[DD-PBE0 on HSE06 geometries] c-Si, beryllium in an interstitial position, charge +1, spin 1/2, about D3d symmetry, nucleus: Si with 4 Si at 2.35 to 2.36 Å, 3.56 Å from the atom with the most spin, mean of 2 alike (remark: the isotropic part lacks core polarization): isotropic ²⁹Si hyperfine coupling a = -48.4 MHz, axial ²⁹Si hyperfine coupling b (A∥ = a + 2b) = 0.11 MHz
[PBEsol on HSE06 geometries] 4H-SiC, rhodium in an interstitial position, 4H polytype, charge 0, spin 1/2, about C1 symmetry, nucleus: Si with 3 C at 1.84 to 1.99 Å and 1 Rh at 2.14 Å, 2.66 Å from the atom with the most spin (remark: the isotropic part lacks core polarization): isotropic ²⁹Si hyperfine coupling a = -29.8 MHz, axial ²⁹Si hyperfine coupling b (A∥ = a + 2b) = -5.08 MHz
[PBEsol on HSE06 geometries] beta-Si3N4 (space group P6_3/m), defect pair of germanium incorporated on the silicon sublattice and boron incorporated on the silicon sublattice, charge 0, spin 1/2, about Cs symmetry, nucleus: Si with 4 N at 1.73 to 1.76 Å, 3.22 Å from the atom with the most spin, mean of 2 alike (remark: the isotropic part lacks core polarization): isotropic ²⁹Si hyperfine coupling a = 4.75 MHz, axial ²⁹Si hyperfine coupling b (A∥ = a + 2b) = -0.43 MHz